Task: estimate the HSE06 result for orthorhombic lanthanum indate (-2.25% uniaxial strain along [100]).
Answer: computed bandgap 4.37 eV

Measurements on unstrained Ag (Fm-3m) find a resistivity of 1.63 μΩ cm (293 K) and an electron–phonon coupling constant of 0.13 (recommended thermodynamic lambda). Measurements on unstrained Ag (fcc, Fm-3m) find a resistivity of 1.6 μΩ cm (293 K).
Task: estimate the PBEsol result for Ag (Fm-3m) (+0.8% uniaxial strain along [111]).
Answer: ab-plane electron-phonon resistivity at 300 K 1.643 μΩ-cm, phonon-induced electrical resistivity in the c direction at 300 K 1.673 μΩ-cm, e-ph coupling constant 0.125 and 300 K electron mean free path 52.37 nm

Q: What does LDA give for NbSi (No. 63) (remark: doubtful: it includes the strain energy of another functional's geometry)?
A: The heat of formation is -0.62 eV per atom.

Q: What does LDA give for Nb3Ru (Pm-3n)?
A: The volume is 16.2 A^3/atom.

Q: What does TASK give for CuAl3As2Se2 (P-4m2)?
A: The hole effective mass (harmonic mean over directions) is 0.706 m0.

Q: What does r²SCAN give for CoNi2AgAl4 (P4/mmm)?
A: The ab-plane electron-phonon resistivity at 300 K is 11.76 μΩ-cm, the phonon-induced electrical resistivity in the c direction at 300 K is 13.01 μΩ-cm, the e-ph coupling constant is 0.408 and the 300 K electron mean free path is 10.85 nm.

Q: What does r²SCAN give for Rb2PdAgF6 (Fm-3m)?
A: The volume is 16.3 A^3/atom.

Q: What does PBEsol give for NaAlVO4 (No. 82)?
A: The heat of formation is -2.42 eV per atom.